Simulation summary

When TaRuNa₂O₆ in R3 is calculated with r2SCAN meta-GGA, the ΔE_f is -2.11 eV atom⁻¹.
We ran r²SCAN+rVV10 on NaH₂AsO₄ in Cc and found that its ΔE_f is -1.46 eV atom⁻¹.
We ran r2SCAN meta-GGA on Sn₃Pt₂PdZr₃ in P3m1 and found that its ΔE_f is -1.06 eV atom⁻¹.
When PbAuBa in P6̄m2 is calculated with r2SCAN meta-GGA, the ΔE_f is -0.72 eV atom⁻¹.
We ran r2SCAN meta-GGA on PdRhEu₂ in Amm2 and found that its ΔE_f is -0.52 eV atom⁻¹.
We ran r2SCAN meta-GGA on Sr₂Sb₂O₂S₃ in C2 and found that its ΔE_f is -1.71 eV atom⁻¹.
We ran r2SCAN meta-GGA on BeB₂O₄ in Cc (NSP calculation) and found that its ΔE_f is -2.68 eV atom⁻¹.
When WO₃ in Ibam is calculated with r²SCAN+rVV10, the ΔE_f is -2.32 eV atom⁻¹. In experiments on WO3 (P21/c), the formation enthalpy is -200.84 kcal/mol (298 K).
When VPtMn₂O₆ in R3 is calculated with r²SCAN+rVV10, the ΔE_f is -1.80 eV atom⁻¹.
When FeGdSi in P4/nmm is calculated with DFT (PBE), the ΔE_f is -0.62 eV atom⁻¹.
We ran r2SCAN meta-GGA on RbBa2Nb3O10 in Cmcm and found that its ΔE_f is -3.02 eV atom⁻¹.
When Zn₂V₃LiB₄ in Pmmm is calculated with r2SCAN meta-GGA, the ΔE_f is -0.55 eV atom⁻¹.
When Sr2CoTcO6 in P-1 is calculated with r²SCAN+U, the ΔE_f is -2.33 eV atom⁻¹.
We ran HSEsol on BaK₂GeSe₄ in I4̄2m and found that its ΔE_f is -1.28 eV atom⁻¹.
When FeO in P3₁21 is calculated with r²SCAN+U, the ΔE_f is -1.42 eV atom⁻¹. When FeO (Fm-3m) is measured, the formation enthalpy is -272 kJ/mol.
When MnLi₂S₃ in C2/m is calculated with r²SCAN+rVV10, the ΔE_f is -1.16 eV atom⁻¹.
When BeKB₂N₃ in R3̄c is calculated with r2SCAN meta-GGA, the ΔE_f is -1.19 eV atom⁻¹.
When MnOsAl in P-1 is calculated with r2SCAN meta-GGA, the ΔE_f is -0.36 eV atom⁻¹.
When monoclinic NaSbS2 in C2/c is calculated with HSEsol, the ΔE_f is -0.75 eV atom⁻¹.
When RbSiF₅ in Pna2₁ is calculated with PBE0, the ΔE_f is -3.29 eV atom⁻¹.
We ran r2SCAN meta-GGA on TaPtNaTe₃ in P2₁/m and found that its ΔE_f is -0.58 eV atom⁻¹.
When Mo₈U in R3̄ is calculated with DFT (PBE), the ΔE_f is 0.05 eV atom⁻¹.
When Mg2Rh4Sn3 in R-3m is calculated with r2SCAN meta-GGA, the ΔE_f is -0.61 eV atom⁻¹.
We ran r²SCAN+rVV10 on NbSCl3 in P-1 and found that its ΔE_f is -1.42 eV atom⁻¹.
We ran r²SCAN+rVV10 on Tl2CuMnFeTe4 in P4222 and found that its ΔE_f is -0.28 eV atom⁻¹.
We ran HSE06 hybrid DFT on Li₄V₅O₂₀As₃ in Pm and found that its ΔE_f is -2.14 eV atom⁻¹.
When WLi₂O₄ in R3 is calculated with DFT (PBE), the ΔE_f is -2.27 eV atom⁻¹. As measured, WLi2O4 (trigonal, R-3) has a formation enthalpy of -1604 kJ/mol.
We ran DFT (PBE) on SnAlSc₆ in P6̄m2 and found that its ΔE_f is -0.36 eV atom⁻¹.
We ran r²SCAN+rVV10 on In₂SrS₄ in Cmcm and found that its ΔE_f is -1.27 eV atom⁻¹.
When Be₂EuBaSi₂ in P3̄m1 is calculated with r2SCAN meta-GGA, the ΔE_f is -0.34 eV atom⁻¹.
We ran r2SCAN meta-GGA on SnK₂S₃ in C2/m and found that its ΔE_f is -1.09 eV atom⁻¹.
When SnTl₂S₃ in Pnma is calculated with r2SCAN meta-GGA, the ΔE_f is -0.52 eV atom⁻¹.